DFT results

Compound, Symmetry, System, Functional, Remark, Result
hexagonal Mo4AlGeC2, P-6m2, -, DFT-LDA, -, average volume per atom 12.9 A^3/atom
rhombohedral BaMgC2O6, R-3, -, r2SCAN meta-GGA, -, static dielectric constant κ 10.4
hexagonal InAl3Te4, P63mc, -, r²SCAN+D3(BJ), -, average volume per atom 32.3 A^3/atom
rhombohedral Ga3AlP2Sb2, R3m, uniaxial strain ε = -2.4% along [11-20], r²SCAN+rVV10, -, E_strained − E_unstrained 4.193 meV/atom; σ_uniaxial (tensile > 0) -2.462 GPa
monoclinic ZnC4H4S4, C2, -, r²SCAN+D3(BJ)-ATM, -, mean clamped-ion dielectric constant 3.527; polarization-averaged long-wavelength refractive index 1.878
cubic ZrAgGa, F-43m, -, rMS-RPBEl, -, formation energy -0.21 eV/atom
rhombohedral Ti2GaN, R-3m, -, optB86b-vdW, -, calculated band gap 0.00 eV
KLiSO4, F-43m, -, GGA-PBEsol, without LO-TO splitting, highest phonon wavenumber at q = 0 (without LO–TO splitting) 1126 cm-1
hexagonal CaYPd4Ga2, P-6m2, -, GGA-PBEsol, -, room-temperature resistivity 15.1 μΩ cm
monoclinic KNa2POS3, Cm, at 0.5 gigapascals, HSE06 hybrid DFT, -, average volume per atom 21.9 A^3/atom
tetragonal SrMgZnN2, I4mm, -, vdW-DF-cx, -, calculated band gap 0.00 eV
Ge4SnSSe4, R3m, -, r2SCAN meta-GGA, doubtful: it relaxed to a cell whose proportions differ from the given one's by over 8%; without LO-TO splitting, highest phonon wavenumber at q = 0 (without LO–TO splitting) 258 cm-1